orthorhombic GaRuZn in Pmmm / r2SCAN meta-GGA / resistivity at 300 K: 8.3 μΩ cm